First-principles data

Q: What does LAK on r²SCAN geometries give for an In atom (bonded to 5 O; 2.95 Å from the defect) at an O vacancy (charge 0; the missing O was bonded to 1 In and 2 Ga; nearest metals Ga at 1.7 Å, Ga at 2.0 Å, In at 2.4 Å, In at 2.9 Å and Ga at 3.7 Å) in amorphous ternary oxide containing indium and gallium in a mole ratio of 2 to 1 (remark: such values missed their lab check, which had only other elements; a learned potential made the glass; it may ionize in a larger cell; the sign means little, as η is near 1)?
A: The quadrupole coupling C_Q of ¹¹⁵In is 236 MHz.

Task: estimate the HSE06 on r²SCAN geometries result for an In atom (neighbours O at 2.11, 2.11, 2.12, 2.18 and 2.19 Å; nearest metal In at 3.24 Å; 2.35 Å from the defect) at an O vacancy (charge +2; the missing O was bonded to 3 In; nearest metals In at 2.2 Å, In at 2.3 Å, In at 2.4 Å, In at 3.1 Å and In at 3.2 Å) in In2O3 in the amorphous state (remark: such values missed their lab check, which had only other elements; a learned potential made the glass).
Answer: quadrupole coupling C_Q of ¹¹⁵In 223 MHz and field-gradient asymmetry η 0.60

Q: What does r2SCAN give for an In atom (bonded to 5 O at 2.11 to 2.19 Å) in amorphous ternary oxide containing indium and zinc in a mole ratio of 2 to 1 (no defects, quench #8) (remark: such values missed their lab check, which had only other elements; a learned potential made the glass; the sign means little, as η is near 1)?
A: The quadrupole coupling C_Q of ¹¹⁵In is 76 MHz and the field-gradient asymmetry η is 1.